First-principles data

Compound; Space group; System; Theory; Result
HfSTe; -; sheet; PBE; "mean nearest-neighbor separation 2.669 Å; z_max − z_min of the atomic positions 3.201 Å; unit cell dimension a 3.803 Å; average Hf-site bond length (6 nearest neighbors) 2.728 Å"
SeSnTeZn; P6̄m2, No. 187; with the lattice vectors of CdSnSeTe; r²SCAN+D3(BJ); "mean nearest-neighbor separation 2.697 Å; average Zn-site bond length (3 nearest neighbors) 2.619 Å"
Laves phase Bi₂Rb; -; with the lattice vectors of KBi₂; PBEsol; "mean nearest-neighbor separation 3.534 Å; average Rb-site bond length (16 nearest neighbors) 3.962 Å"
NaVOH3; P-1; on the lattice of NaNbOH3; PBE; "mean nearest-neighbor separation 1.887 Å; average V-site bond length (6 nearest neighbors) 1.820 Å"
BiSScTe₂; -; sheet, +1% equibiaxial in-plane strain; r2SCAN; "mean nearest-neighbor separation 2.909 Å; z_max − z_min of the atomic positions 6.743 Å; minimum distance from S to its nearest neighbors 2.840 Å; longest S–neighbour distance in the first coordination sphere 3.047 Å"
O₆SnSr₂Ti; P4/mmm, No. 123; with the lattice vectors of Sr₂PbSnO₆; r2SCAN; "mean nearest-neighbor separation 2.210 Å; average Ti-site bond length (6 nearest neighbors) 2.048 Å"
GeHfO₈Si₂; I4̄m2, No. 119; with the lattice vectors of HfSnSi₂O₈; PBE; "mean nearest-neighbor separation 1.736 Å; average Ge-site bond length (8 nearest neighbors) 2.182 Å"
S₄TiZr; P3m1, No. 156; uniaxial strain ∥ [112̄0]: +1.5%, transverse dimensions constant; PBE+D3(BJ); "mean nearest-neighbor separation 2.485 Å; minimum distance from Ti to its nearest neighbors 2.430 Å; longest Ti–neighbour distance in the first coordination sphere 2.459 Å"
C₂SiTi; P3m1, No. 156; with the lattice vectors of ZrSiC₂; PBEsol; "mean nearest-neighbor separation 2.012 Å; average Ti-site bond length (4 nearest neighbors) 2.088 Å"
Al₃V; I4/mmm, No. 139; with the lattice vectors of NbAl₃; PBEsol; "mean nearest-neighbor separation 2.705 Å; average V-site bond length (12 nearest neighbors) 2.817 Å"
HgGeBi2; P3m1; on the lattice of HgSiBi2; PBEsol; "mean nearest-neighbor separation 2.758 Å; average Ge-site bond length (4 nearest neighbors) 2.795 Å"
Hf₃S₄Se₂; P3̄m1, No. 164; (0001) plane strained biaxially by +2%, remaining dimensions unchanged; PBE+D3(BJ); "mean nearest-neighbor separation 2.596 Å; minimum distance from Se to its nearest neighbors 2.666 Å; longest Se–neighbour distance in the first coordination sphere 2.666 Å"